Calculated properties

Task: estimate the rev-vdW-DF2 result for an ordered monolayer of the carboxylic acid C13H26O2 (R-COOH → RCOO* + ½ H2, R = dodecyl) on bare TiC(100) (remark: not checked against measurements; a small difference, which magnifies errors).
Answer: ΔE per added molecule (3.57 → 4.29 molecules/nm², ΔE < 0 favorable) -2.1 eV and ΔE per added molecule (4.29 → 5.36 molecules/nm², ΔE < 0 favorable) -1.4 eV